## SnGeSiO<sub>6</sub> [#149], -4.5% biaxial strain in the (0001) plane
rigid-ion Morse (force field) results
remark: without LO-TO splitting
maximum zone-center phonon frequency (no LO-TO splitting): 962 cm^-1

## Ti<sub>3</sub>Zn<sub>2</sub>Si [#123]
HSEsol results
remark: without LO-TO splitting
maximum zone-center phonon frequency (no LO-TO splitting): 377 cm^-1

## osmium tetraphosphide [#20]
PBEsol results
remark: without LO-TO splitting
maximum zone-center phonon frequency (no LO-TO splitting): 536 cm^-1

## HgInAsSe [#160]
r²SCAN results
remark: without LO-TO splitting
maximum zone-center phonon frequency (no LO-TO splitting): 216 cm^-1